DFT results

| formula | symmetry | case | functional | remark | result |
|---|---|---|---|---|---|
| Ba2InAlTe5 | Cmc21 | - | r2SCAN+rVV10 | - | mean vibrational wavenumber of the Ba sublattice 81 1/cm; mean vibrational wavenumber of the In sublattice 96 1/cm; mean vibrational wavenumber of the Al sublattice 270 1/cm; mean vibrational wavenumber of the Te sublattice 91 1/cm |
| Rb4Mg3H10 | Cmce, orthorhombic | - | r2SCAN | without LO-TO splitting | maximum zone-center phonon frequency (no LO-TO splitting) 1391 1/cm |
| Cu2InGaTe4 | I-42m, tetragonal | positive charge carriers (holes) | r2SCAN + spin-orbit coupling | The undoped crystal's own electrons and holes change the coefficient by 10 μV/K or more up to 10¹⁸ per cm³ at 300 K, up to 10¹⁹ at 600 K and up to 10²⁰ at 900 K, and the second set's often at heavier doping and lower temperature too. Those values, of which some even have their sign reversed, hang on the gap, and on giving electrons and holes the same relaxation time. r2SCAN usually makes a gap too narrow. HSE06 gives these bands a gap of 0.62 eV | highest power factor normalised by the relaxation time at 600 K with a Seebeck coefficient of magnitude no less than 100 microvolts per K 16 ×10¹⁰ W/(m K² s); highest power factor normalised by the relaxation time at 900 K with a Seebeck coefficient of magnitude no less than 100 microvolts per K 38 ×10¹⁰ W/(m K² s) |
| orthorhombic barium metasilicate | - | - | r2SCAN | - | ω_max 1080 1/cm; highest LO phonon frequency at Γ 1080 1/cm; phonon band center 415 1/cm; Debye temperature from the first moment of the phonon density of states 796 K; maximum phonon gap 138 1/cm; vibrational energy at 0 K 77.1 meV atom⁻¹ |
| Cu3AuS2 | P1 | - | r2SCAN + spin-orbit coupling | The undoped crystal's own electrons and holes change the coefficient by 10 μV/K or more up to 10¹⁸ per cm³ at 600 K and up to 10¹⁹ at 900 K, and the second set's often at heavier doping and lower temperature too. Those values, of which some even have their sign reversed, hang on the gap, and on giving electrons and holes the same relaxation time. r2SCAN usually makes a gap too narrow. HSE06 gives these bands a gap of 1.12 eV | intrinsic electron or hole concentration at 300 K 9.7e+14 cm⁻³; intrinsic electron or hole concentration at 600 K 3.7e+17 cm⁻³; intrinsic electron or hole concentration at 900 K 3.8e+18 cm⁻³ |
| β-sodium bisulfate | - | - | r2SCAN | - | 1D u_rms(Na) at 298 K 0.137 Å; 1D u_rms(H) at 298 K 0.175 Å; 1D u_rms(S) at 298 K 0.111 Å; 1D u_rms(O) at 298 K 0.141 Å |
| Sr3Fe2TeO9 | P-3c1, trigonal | - | r2SCAN+U and HSE06 | has imaginary modes | clamped-ion dielectric permittivity ε(∞) 4.43; ionic dielectric constant ε_ion 18.3; real part of the refractive index 2.10; optical anisotropy Δn 0.063; sub-gap reflectivity R 0.127; electronic polarizability 23.6 Å³ per formula unit |
| LaAg2BiS4 | P2/m, monoclinic | - | r2SCAN + spin-orbit coupling | The undoped crystal's own electrons and holes change the coefficient by 10 μV/K or more up to 10¹⁹ per cm³ at 900 K, and the second set's often at heavier doping and lower temperature too. Those values hang on the gap, and on giving electrons and holes the same relaxation time. r2SCAN usually makes a gap too narrow. HSE06 gives these bands a gap of 1.05 eV | intrinsic electron or hole concentration at 600 K 4.5e+16 cm⁻³; intrinsic electron or hole concentration at 900 K 1.2e+18 cm⁻³ |
| BaLaAuTe3 | Cmcm | holes | HSE06 + spin-orbit coupling | - | Seebeck coefficient S at T = 300 K and doping concentration 1e+18 cm⁻³ 373 μV K⁻¹; Seebeck coefficient S at T = 300 K and doping concentration 1e+19 cm⁻³ 192 μV K⁻¹; Seebeck coefficient S at T = 300 K and doping concentration 1e+20 cm⁻³ 85 μV K⁻¹; Seebeck coefficient S at T = 300 K and doping concentration 1e+21 cm⁻³ 23 μV K⁻¹ |
| normal spinel magnesium indium sulfide | - | conduction-band electrons | r2SCAN + spin-orbit coupling | - | Seebeck coefficient S at T = 900 K and doping concentration 1e+18 cm⁻³ -616 μV K⁻¹; Seebeck coefficient S at T = 900 K and doping concentration 1e+19 cm⁻³ -419 μV K⁻¹; Seebeck coefficient S at T = 900 K and doping concentration 1e+20 cm⁻³ -227 μV K⁻¹; Seebeck coefficient S at T = 900 K and doping concentration 1e+21 cm⁻³ -81 μV K⁻¹ |
| Ag2HgSiTeS3 | Cm, monoclinic | - | r2SCAN+rVV10 | - | formation energy from the elements -0.32 eV/atom |
| Ca2BiF | P21/c, monoclinic | - | r2SCAN + spin-orbit coupling | The undoped crystal's own electrons and holes change the coefficient by 10 μV/K or more up to 10¹⁸ per cm³ at 900 K, and the second set's often at heavier doping and lower temperature too. Those values hang on the gap, and on giving electrons and holes the same relaxation time. r2SCAN usually makes a gap too narrow | σ/τ in the direction of maximum conductivity at zero doping and T = 600 K 0.00024 ×10¹⁸ per Ω m s; σ/τ in the direction of maximum conductivity at zero doping and T = 900 K 0.014 ×10¹⁸ per Ω m s; undoped electrical conductivity over relaxation time along the second principal axis at 600 K 0.00021 ×10¹⁸ per Ω m s; undoped electrical conductivity over relaxation time along the second principal axis at 900 K 0.012 ×10¹⁸ per Ω m s; σ_3/τ (undoped, 600 K) 1.4e-05 ×10¹⁸ per Ω m s; σ_3/τ (undoped, 900 K) 0.0013 ×10¹⁸ per Ω m s |